Calculated properties

the reaction Rh(CH2CHCH2)3(g) + 9/2 N2H4(g) → Rh(s) + 6 HCN(g) + 15/2 H2(g) + 3/2 N2(g) + 3 CH4(g) by ωB97M(2) with measured sublimation enthalpies (remark: the same calculation in ωB97M-V missed its lab check) -> reaction enthalpy at 298 K -0.70 eV
balanced reaction MoBr4(g) + 2 HCOOH(g) ⟶ Mo(s) + 4 HBr(g) + 2 CO2(g) by CCSD(T) with measured sublimation enthalpies -> reaction enthalpy at 298 K -0.43 eV
reaction Ir(CH2CHCH2)3(g) + Al(CH3)3(g) → IrAl(s) + 6 C2H4(g) by ωB97M-V with measured sublimation enthalpies and rev-vdW-DF2's formation energy of the solid (remark: this method missed its lab check) -> reaction enthalpy at 298 K -0.40 eV
reaction MoH2Cp2(g) + 7 SiHCl3(g) → MoSi2(s) + 5 SiCl4(g) + 5 C2H2(g) + 4 H2(g) + HCl(g) by CCSD(T) with measured sublimation enthalpies and rev-vdW-DF2's formation energy of the solid -> reaction enthalpy at 298 K 8.13 eV
the reaction Ru(acac)2(CO)2(g) + 25 O3(g) → Ru(s) + 12 CO2(g) + 25 O2(g) + 7 H2O(g), acac: acetylacetonate by CCSD(T) with measured sublimation enthalpies -> reaction enthalpy at 298 K -92.56 eV
the reaction 2 Al(CH3)3(g) + 1/2 [CoCl2]2(g) + H2(g) → Co(s) + 2 Al(CH3)2Cl(g) + 2 CH4(g) by ωB97M-V with measured sublimation enthalpies (remark: this method missed its lab check) -> reaction enthalpy at 298 K -3.86 eV
the reaction Co(acac)2(g) + Al(CH3)3(g) → CoAl(s) + 9/5 CH2CCHCCH(g) + 4 CO(g) + 79/10 H2(g), acac: acetylacetonate by ωB97M-V with measured sublimation enthalpies and rev-vdW-DF2's formation energy of the solid (remark: this method missed its lab check) -> reaction enthalpy at 298 K 11.36 eV
reaction Ta(N(CH3)2)5(g) + 2 SiH3N(CH3)2(g) → TaSi2(s) + 2 CH3NCH2(g) + 5 HCN(g) + 13/2 H2(g) + 5 CH4(g) by ωB97M-V with measured sublimation enthalpies and rev-vdW-DF2's formation energy of the solid (remark: this method missed its lab check) -> reaction enthalpy at 298 K 6.45 eV